First-principles data

According to DFT-r2SCAN, K2SnO2 (P212121) has a formation energy per atom of -1.56 eV atom⁻¹.
At the DFT-r2SCAN level, HoLaO₂Te (I4mm) shows a formation energy per atom of -3.28 eV atom⁻¹.
According to r2SCAN+rVV10, Pt₂Li₃F (R3̄m) has a formation energy per atom of -1.43 eV atom⁻¹.
According to DFT-r2SCAN, Pd₄Mn₂As (I4/mmm) has a formation energy per atom of -0.44 eV atom⁻¹.
At the DFT-r2SCAN level, Zr2RhH2 (I4/mmm) shows a formation energy per atom of -0.67 eV atom⁻¹.
At the DFT-r2SCAN level, PbNaAs (P6₃mc) shows a formation energy per atom of -0.35 eV atom⁻¹.
According to DFT-r2SCAN, RuTc₂C (P6₃/mmc) has a formation energy per atom of 0.03 eV atom⁻¹.
According to DFT-r2SCAN, TiNaCs₃O₄ (Pnma) has a formation energy per atom of -2.24 eV atom⁻¹.